Compound & Space group & Theory & Compression modulus [GPa] & measured \\
\hline
monoclinic Al₆P₅As & Cm, No. 8 & GFN1-xTB (tight binding) & 69 & - \\
monoclinic Zr₃HfN₄ & C2/m, No. 12 & DFT (PBEsol) & 273 & - \\
triclinic Ga₅In₂As₇ & P1, No. 1 & PET-MAD-S 1.6 (machine-learned potential) & 59 & - \\
1T-HfS2 & P-3m1 & DFT-LDA & 45 & bulk modulus = 31.9 GPa \\